According to HISS, gallium on the aluminum site near the interface of a-Al2O3 on a-In3GaZn2O8 (1.7 Å into the amorphous Al2O3 from interface 1, at a site bonded to 4 O, Fermi level at the VBM of amorphous In3GaZn2O8, against α-Ga and fcc Al) (remark: one site in one model; a hybrid's energy for a metal is a doubtful reference; not checked against measurements) has a formation energy, charge state 0 of 3.06 eV. At the rev-vdW-DF2 level, atomic H adsorbed on Si-terminated MnP-type RhSi(011) (axes b < a < c) precovered with 15.2 Si per nm² (slab cell with a surface area of 1.58 nm²) (remark: this method missed its lab check on clean surfaces) shows a reaction energy of formation from gaseous H2 of -0.47 eV and a ΔE_ads relative to the clean surface (positive = weaker adsorption) of -0.19 eV. At the r²SCAN level, O interstitial near the amorphous ZrO2/amorphous Al2O3 interface (5.5 Å inward from interface 1 in amorphous Al2O3, bonded to 2 Al + 1 O at q = 0 and to 4 Al at q = -2, Fermi level at a-ZrO2 VBM, chemical potentials from O2 molecules) (remark: one site in one model; includes a wider rearrangement of the stack; not checked against measurements) shows a formation energy, charge state -1 of 2.11 eV and a formation energy, charge state -2 of 3.27 eV. At the HISS level, interstitial O near the interface of SiO2 on Si(110) (4.8 Å into the amorphous SiO2 from interface 1, bonded to 2 Si at charge 0, bonded to 2 Si at charge -2, Fermi level at the VBM of Si, against O2 molecules) (remark: one site in one model; the defect moves or rebonds away from this site; its depth differs with its charge; not checked against measurements) shows a formation energy, charge state -1 of 2.49 eV. At the HISS level, one added water molecule (whole or as two hydroxyls) in amorphous In-Zn oxide (In:Zn = 2:1) (mean over sites beside voids, Fermi level at the conduction band minimum, against water vapour) (remark: a learned potential made the glass; not checked against measurements, and a related check on crystals missed; without dispersion) shows a formation energy, charge 0, as two hydroxyls of -1.38 eV and an E_f at q = 0, intact molecule of -0.66 eV. At the rev-vdW-DF2 level, atomic N adsorbed on Al/Cu-terminated θ-CuAl2(101) (remark: this method missed its lab check; the surface itself rearranges) shows a formation energy referenced to gas-phase NH3 and H2 of -0.44 eV. At the r²SCAN level, Zn on Hf's site near the interface of amorphous HfO2 on amorphous In3GaZn2O8 (0.9 Å into the amorphous HfO2 from interface 2, at a site bonded to 8 O, Fermi level at the VBM of amorphous In3GaZn2O8, against hcp Zn and hcp Hf) (remark: one site in one model; includes a wider rearrangement of the stack; not checked against measurements) shows a formation energy, charge state +1 of 9.08 eV and a formation energy, charge state 0 of 9.23 eV. At the HSE level, F_i defect in amorphous Ga-Zn oxide, cation ratio Ga:Zn = 2:1 (mean over 6 sites with 1 Ga + 1 Zn around the defect's anion, Fermi level at the conduction band minimum, against ½F2) (remark: a learned potential made the glass; not checked against measurements) shows a formation energy of the defect in the -1 charge state of -3.63 eV.